First-principles data

compound & space group & system & functional & result \\
\hline
GaAl$_{6}$P$_{7}$ & Cm & - & GFN1-xTB (tight binding) & volume 21.6 Å³ per atom \\
WMoTe4 & Pm & - & PBE+D3(BJ) & energy of formation -0.16 eV per atom \\
Li$_{2}$HfWO$_{6}$ & P4/m & - & PET-MAD-S 1.6 (machine-learned potential) & volume 11.5 Å³ per atom \\
BaZn & Pm$\bar{3}$m & - & SevenNet-0 (machine-learned potential) & bulk modulus 18 GPa \\
TaIr$_{3}$ & Pm$\bar{3}$m & on the lattice of ZrIr3 & PET-OMat-S (machine-learned potential) & shear modulus (Hill average) 177.4 GPa; Young's modulus (Hill average) 434.9 GPa; elastic constant C11 438.5 GPa; elastic constant C12 176.9 GPa; elastic constant C44 217.6 GPa; Poisson's ratio (Hill average) 0.226 \\
MoTe2 & - & sheet & PBE & work function 4.49 eV \\
ordered SnS$_{0.5}$Te$_{0.25}$Se$_{0.25}$ & Pm & -1.2% biaxial strain in the (001) plane & rVV10 & lattice constant a 4.643 Å; lattice constant b 4.174 Å; lattice constant c 11.80 Å; density 5.413 g/cm³; mean distance to the nearest neighbour 2.748 Å; shortest distance from S to its first shell of neighbours 2.686 Å \\
fcc Cu & - & -1% biaxial strain in the (001) plane & PBEsol & mean Fermi velocity 10.86 10⁵ m/s; energy relative to the unstrained cell 1.600 meV/atom \\